Experimentally, NbN (phase not stated) has a work function of 3.92 eV. When the (112̄0) facet of WC-type NbN (d_slab = 8.8 Å) is calculated with DFT (PBE), the work function Φ is 3.63 eV.

We ran r²SCAN+rVV10 on the (11-20) surface of NiAl3 (R-3m) (4.3 Å film) and found that its work function Φ is 4.50 eV.